K₂Bi₄S₇ (space group C2/c) by r²SCAN (remark: doubtful) => mh* (harmonic average over directions) 1.799 mₑ
Sr₂Ca₂V₃O₁₀ (space group I4/mmm) by r²SCAN => net spin moment 0.18 μB per atom
Fe₅Co₃Pt₂ (space group P4/mmm), (001) plane strained biaxially by -2% by PBEsol => strain perpendicular to the (001) plane 2.737 %
tetragonal PbTiO3 (space group P4mm), +0.8% biaxial strain in the (001) plane by PET-MAD-S 1.6 (machine-learned potential) => E(ε) − E(0) 0.742 meV atom⁻¹, average in-plane stress (tensile positive) 1.135 GPa
trirutile zinc tantalate, uniaxial strain ε = -0.8% along [110] by PBE => average transverse strain 0.141 %
Pt₄Mn₃Al (space group Im-3m), in the unit cell of Ni₄Mn₃Al by PBEsol => average nearest-neighbor distance ⟨dNN⟩ 2.482 Å, average nearest-neighbor distance at the 8-coordinate Pt site 2.482 Å
face-centered cubic titanium by rev-vdW-DF2 => bulk elastic modulus 113 GPa [experiment: Ti (hcp, P63/mmc): bulk modulus 108 GPa]
ScGeSe₂I (space group I-4m2) by LDA => average volume per atom 28.8 Å³/atom